Calculated properties

Task: estimate the r2SCAN shifted to the HSE06 gap result for orthorhombic Gd2GeO5 in Pnma.
Answer: lowest photon energy with direct absorption coefficient α_dir ≥ 1 μm⁻¹ 5.61 eV, calculated onset–gap separation (E_onset − E_gap) 0.47 eV, lowest photon energy with direct absorption coefficient α_dir ≥ 10 μm⁻¹ 6.15 eV, α_direct at λ = 589 nm 0.00 per μm and η_max of an ideal 0.5 μm thick solar cell (direct transitions only) 0.0 %

Q: What does DFT (r2SCAN) give for orthorhombic IrCoCrMo in Pmmm?
A: The formation energy is 0.0 eV atom⁻¹.

Q: What does DFT (r2SCAN) give for hexagonal ZnAuLa in P-6m2?
A: The size of the Zn NMR quadrupolar coupling CQ is 27.4 MHz and the frequency of the uppermost Zn NQR line is 8.22 MHz.

Q: What does r2SCAN+rVV10 give for monoclinic C13H17BrN2O in P21?
A: The VB1–VB2 splitting is 0.00 eV.

Q: What does DFT (r2SCAN) give for CrRuPt2 in P4/mmm?
A: The mean Bader atomic volume of chromium is 9.4 Å^3, the mean Bader atomic volume of ruthenium is 14.3 Å^3 and the mean Bader atomic volume of platinum is 16.7 Å^3.

Task: estimate the DFT (r2SCAN) result for cubic YKRb2F6.
Answer: formation energy relative to the convex hull 37 meV/atom, cohesive energy Ec 4.72 eV atom⁻¹ and ρ 3.39 g/cm3

Q: What does r2SCAN+rVV10 give for DyPo in Fm-3m?
A: The plasma frequency ωp is 5.59 eV, the root mean square (RMS) electron velocity on the Fermi surface is 7.53 ×10⁵ m/s and the bulk resistivity × electron mean free path is 12.6 ×10⁻¹⁶ Ω m².

Task: estimate the DFT (r2SCAN) result for trigonal Am2ThO6 in P-3m1.
Answer: principal EFG component Vzz at the Th site 8.04 ×10²¹ V/m², EFG asymmetry parameter η at the Th site 0.00, size of the Th NMR quadrupolar coupling CQ 604 MHz and frequency of the uppermost Th NQR line 181 MHz

Task: estimate the r2SCAN+rVV10 result for triclinic C12H14N4 in P-1.
Answer: Pugh's ratio B/G 1.93, longitudinal speed of sound 4.72 km s⁻¹, transverse acoustic velocity 2.61 km s⁻¹, mean sound velocity vm 2.91 km s⁻¹, Debye temperature 436 K and minimum lattice thermal conductivity κ_min 1.4 W/(m·K)

Task: estimate the r2SCAN+rVV10 result for orthorhombic TiLaCsS4 in P212121.
Answer: mean Bader atomic volume of cesium 39.1 Å^3, mean Bader atomic volume of lanthanum 21.3 Å^3, mean Bader atomic volume of titanium 9.9 Å^3 and mean Bader atomic volume of sulfur 33.8 Å^3

Task: estimate the hybrid DFT (HSE06) result for KCr5Te6Se2 in C2/m.
Answer: calculated energy band gap 0.0 eV

Q: What does DFT (r2SCAN) give for Zr2CoPTe in P63/mmc?
A: The absolute local spin moment on Co including SOC is 0.53 μB.

Q: What does r2SCAN shifted to the HSE06 gap give for Sr2Pd(OH)8 in P21/c?
A: The lowest photon energy with direct absorption coefficient α_dir ≥ 1 μm⁻¹ is 4.18 eV, the calculated onset–gap separation (E_onset − E_gap) is 0.13 eV, the lowest photon energy with direct absorption coefficient α_dir ≥ 10 μm⁻¹ is 4.34 eV, the α_direct at λ = 589 nm is 0.00 per μm and the η_max of an ideal 0.5 μm thick solar cell (direct transitions only) is 0.0 %.

Q: What does r2SCAN+U give for orthorhombic Mn2MgSr3O7 in Pmm2?
A: The elastic stiffness constant C11 is 195 GPa, the elastic stiffness constant C12 is 84.5 GPa, the elastic stiffness constant C13 is 71.2 GPa, the elastic stiffness constant C22 is 258 GPa, the elastic stiffness constant C23 is 69.9 GPa and the elastic stiffness constant C33 is 202 GPa.

Task: estimate the DFT (r2SCAN) result for La2CoRhN in P4/mmm.
Answer: 4d-projected electron count per Rh site in the occupied bands 8.4, occupied Rh 4d band center relative to the Fermi level -1.92 eV, 2p-projected electron count per N site in the occupied bands 4.1 and occupied N 2p band center relative to the Fermi level -4.09 eV

Task: estimate the DFT (r2SCAN) result for triclinic PdTlF6 in P-1.
Answer: mean Bader atomic volume of thallium 15.3 Å^3, mean Bader atomic volume of palladium 12.1 Å^3 and mean Bader atomic volume of fluorine 14.3 Å^3

Task: estimate the r2SCAN+rVV10 result for triclinic C20H14ClNO2 in P-1.
Answer: 2p-projected electron count per N site in the occupied bands 3.5, occupied N 2p band center relative to the valence band maximum -4.28 eV, 3p-projected electron count per Cl site in the occupied bands 5.1 and occupied Cl 3p band center relative to the valence band maximum -3.55 eV

Task: estimate the DFT (r2SCAN) result for monoclinic Ni2Co in C2/m.
Answer: plasma frequency ωp 6.56 eV, root mean square (RMS) electron velocity on the Fermi surface 4.25 ×10⁵ m/s, bulk resistivity × electron mean free path 6.76 ×10⁻¹⁶ Ω m², minimum unscreened plasma frequency 5.99 eV, largest intraband plasma frequency 7.28 eV and figure of merit ρλ along the optimal transport axis 5.03 ×10⁻¹⁶ Ω m²

Task: estimate the r2SCAN+rVV10 result for trigonal TiAgTlBr6 in P312.
Answer: mean Bader charge on thallium atoms 0.73 e, mean Bader charge on silver atoms 0.55 e, mean Bader charge on titanium atoms 1.94 e and mean Bader charge on bromine atoms -0.54 e

Task: estimate the DFT (r2SCAN) result for τ-boride Ni21Hf2B6.
Answer: real part of the dielectric function at 633 nm -0.79 and ε″(633 nm) 20

Q: What does DFT (r2SCAN) give for orthorhombic AlMo5Nb6 in Immm?
A: The imaginary part of the dielectric constant due to interband transitions at 3 eV is 22 and the imaginary part of the dielectric constant due to interband transitions at 5 eV is 16.

Task: estimate the DFT (r2SCAN) result for cubic PuNpK2O6 in Fm-3m.
Answer: splitting between the top valence band and the next same-spin band 0.08 eV

Q: What does DFT (r2SCAN) give for Y3RhIr2InSn2 in Amm2?
A: The reflectivity for light of wavelength 450 nm is 49 %, the reflectivity for light of wavelength 550 nm is 47 %, the reflectivity for light of wavelength 633 nm is 42 % and the reflectivity for light of wavelength 650 nm is 41 %.

Task: estimate the DFT (r2SCAN) result for V10Ge6N in P-31m (remark: metallic, and in good metals electrons carry most of the heat).
Answer: Pugh's ratio B/G 1.11, longitudinal speed of sound 6.14 km s⁻¹, transverse acoustic velocity 3.93 km s⁻¹, mean sound velocity vm 4.32 km s⁻¹, Debye temperature 543 K and minimum lattice thermal conductivity κ_min 1.4 W/(m·K)